Computed values

formula	space group	case	functional	remark	total energy with respect to the P2/m-ordered phase [meV per atom]
Y2LaCaTe4	Imma, #74	Imma chemical order, 46% hetero-pairs	PET-OMat-S (machine-learned potential)	-	0.099
Sn2PbCaTe4	Cmmm, #65	-	mBEEF	doubtful: it includes the strain energy of another functional's geometry	-10.47
ZrSnPt2Se8	C2/m	-	PET-OMat-S (machine-learned potential)	doubtful: it includes the strain energy of another functional's geometry	-20.06
Sn2CdPbSe4	Imma, #74	-	HSE06 hybrid DFT	doubtful: it includes the strain energy of another functional's geometry	-0.048